Simulation summary

Within DFT-LDA, the (100) surface plane of tetragonal Y2Sb in P4/nmm (6.6 Å thick film) is found to have a density of states within about 0.2 eV of the Fermi level of 1.236 states/eV per atom.
Within HSE06 hybrid DFT, MgLa3Al in Cmcm is found to have a density of states within about 0.2 eV of the Fermi level of 0.723 states/eV per atom.
Within HSE06 hybrid DFT, the (001) surface plane of triclinic Ag8Cu in P-1 (6.1 Å thick film) is found to have a density of states within about 0.2 eV of the Fermi level of 0.271 states/eV per atom.
hexagonal LaAuGe in P-6m2 was studied in N12, where its density of states within about 0.2 eV of the Fermi level equals 0.755 states/eV per atom and its mean Fermi velocity equals 2.898 10⁵ m/s.
The (0001) surface plane of hexagonal BaAu3Bi3 in P6_3/m (12.0 Å thick film) was studied in r2SCAN meta-GGA, where its density of states within about 0.2 eV of the Fermi level equals 0.257 states/eV per atom.
The (101) surface plane of tetragonal Nb3Si2 in P4/mbm (7.7 Å thick film) was studied in HSE06 hybrid DFT, where its density of states within about 0.2 eV of the Fermi level equals 0.428 states/eV per atom.
Within DFT-LDA, a slab model of the (010) surface of Hf2TiIrO8 (~10 Å slab cut parallel to {110} of the tetragonal parent structure, with Se occupying the outermost O sites) (remark: doubtful) is found to have a density of states within about 0.2 eV of the Fermi level of 0.254 states/eV per atom.
Within r²SCAN+SOC, the (11-20) surface plane of rhombohedral AgCu6 in R-3 (3.4 Å thick film) is found to have a density of states within about 0.2 eV of the Fermi level of 0.292 states/eV per atom.
Within HSE06 hybrid DFT, the (100) surface plane of orthorhombic La3Pt3Ni in Imm2 (10.1 Å thick film) is found to have a density of states within about 0.2 eV of the Fermi level of 0.449 states/eV per atom.
Within DFT (PBEsol), the (10-10) surface plane of hexagonal MgTi2C in P6_3/mmc (13.3 Å thick film) is found to have a density of states within about 0.2 eV of the Fermi level of 0.772 states/eV per atom.
The (100) surface plane of tetragonal BaZrIr in P4/nmm (11.7 Å thick film) was studied in HSE06 hybrid DFT, where its density of states within about 0.2 eV of the Fermi level equals 0.921 states/eV per atom.
Within rev-vdW-DF2, WRh in Pmma is found to have a density of states within about 0.2 eV of the Fermi level of 0.720 states/eV per atom and a mean Fermi velocity of 5.285 10⁵ m/s.
Within vdW-DF3-opt2, a (100) film of W2RuNi (about 8 Å thick ({110} on the underlying tetragonal axes), with Rh for the outermost Ni) is found to have a density of states within about 0.2 eV of the Fermi level of 0.982 states/eV per atom.
The (100) surface of CoPd5 in Cmmm (5.7 Å film) was studied in DFT (PBEsol), where its density of states within about 0.2 eV of the Fermi level equals 1.466 states/eV per atom, its spin polarisation near the Fermi level equals -50.07 % and its largest spin moment on one atom equals 2.237 μB.
Within DFT (PBEsol), the (110) surface of Mn2CoSb in F-43m (8.3 Å film) (remark: doubtful) is found to have a density of states within about 0.2 eV of the Fermi level of 0.826 states/eV per atom, a spin polarisation near the Fermi level of -5.39 % and a largest spin moment on one atom of 3.465 μB.
The (11-20) surface plane of hexagonal ordered MnAs0.5Sb0.5 in P-6m2 (5.6 Å thick film) was studied in r2SCAN meta-GGA, where its density of states within about 0.2 eV of the Fermi level equals 0.471 states/eV per atom, its spin polarisation near the Fermi level equals 6.05 % and its largest spin moment on one atom equals 4.075 μB.
The (11-20) surface plane of trigonal MoMnGaC in P-3m1 (4.4 Å thick film) was studied in DFT (PBEsol), where its density of states within about 0.2 eV of the Fermi level equals 0.631 states/eV per atom, its spin polarisation near the Fermi level equals 0.23 % and its largest spin moment on one atom equals 2.469 μB.
The (11-20) surface plane of rhombohedral Au2SnSb in R-3m (8.1 Å thick film) was studied in DFT-LDA, where its density of states within about 0.2 eV of the Fermi level equals 0.538 states/eV per atom.
The (11-20) surface plane of rhombohedral Be6NiZn in R-3m (5.5 Å thick film) was studied in r2SCAN meta-GGA, where its density of states within about 0.2 eV of the Fermi level equals 0.351 states/eV per atom.
Within r²SCAN+SOC, the (101) surface of Nb5S4 in I4/m (9.3 Å film) is found to have a density of states within about 0.2 eV of the Fermi level of 0.586 states/eV per atom.
The (110) surface plane of tetragonal Ti2NbPd in P4/mmm (11.2 Å thick film) was studied in optB86b-vdW, where its density of states within about 0.2 eV of the Fermi level equals 1.353 states/eV per atom.
Within DFT (PBEsol), the (100) surface plane of tetragonal Y4InSe3 in I4/mmm (5.8 Å thick film) (remark: doubtful) is found to have a density of states within about 0.2 eV of the Fermi level of 0.434 states/eV per atom.
A (100) film of HfTiC2 (about 10 Å thick ({110} on the underlying cubic axes), with Mo for the outermost Ti) was studied in r2SCAN meta-GGA, where its density of states within about 0.2 eV of the Fermi level equals 0.396 states/eV per atom.
The (11-20) surface plane of trigonal Sr2NiCu3Si2 in P3m1 (10.2 Å thick film) was studied in DFT (PBEsol), where its density of states within about 0.2 eV of the Fermi level equals 0.510 states/eV per atom.
Within DFT (PBEsol), the (100) surface of LaNiAs2 in P4/nmm (7.9 Å film) is found to have a density of states within about 0.2 eV of the Fermi level of 0.803 states/eV per atom.
Within r²SCAN+SOC, the (110) surface plane of orthorhombic SrPt2In3 in Cmcm (13.5 Å thick film) is found to have a density of states within about 0.2 eV of the Fermi level of 0.478 states/eV per atom.
Within HSE06 hybrid DFT, the (10-10) surface of La2Sc in R32 (5.3 Å film) is found to have a density of states within about 0.2 eV of the Fermi level of 0.968 states/eV per atom.
The (100) surface plane of tetragonal IrRh2Zn in I-4m2 (3.8 Å thick film) was studied in TM, where its density of states within about 0.2 eV of the Fermi level equals 1.146 states/eV per atom.
Within v2-sregTM, hexagonal CoSn in P6_3/mmc is found to have a density of states within about 0.2 eV of the Fermi level of 0.884 states/eV per atom and a mean Fermi velocity of 3.324 10⁵ m/s.
The (110) surface plane of tetragonal Zr2NbRh in P4/mmm (9.3 Å thick film) was studied in r²SCAN+SOC, where its density of states within about 0.2 eV of the Fermi level equals 0.967 states/eV per atom.
The (010) surface plane of orthorhombic MnSnSb2O8 in Cmmm (3.4 Å thick film) was studied in DFT-LDA (remark: not the ground state), where its density of states within about 0.2 eV of the Fermi level equals 0.117 states/eV per atom, its spin polarisation near the Fermi level equals -7.13 % and its largest spin moment on one atom equals 3.660 μB.
The (0001) surface plane of rhombohedral Au2Cu3 in R-3m (10.7 Å thick film) was studied in PBEsol+SOC, where its density of states within about 0.2 eV of the Fermi level equals 0.286 states/eV per atom.